Calculated properties

amorphous InGaZnO4 (cooled at 270 K/ps), Zn atom (bonded to 4 O; 3.58 Å from the defect) at an O vacancy holding one H (charge -1; as H on metal; the missing O was bonded to 2 In, 1 Ga and 1 Zn; nearest metals Zn at 1.8 Å, In at 1.8 Å, Ga at 1.9 Å, In at 2.7 Å and Ga at 3.3 Å)
functional: LAK on r2SCAN geometries
remark: such values missed their lab check; a learned potential made the glass; it may ionize in a larger cell; metals trap two of the electrons, and in HSE06 such forms are almost never as stable as charge +1; includes a lasting rearrangement of the glass
⁶⁷Zn NQCC (C_Q): 34.1 MHz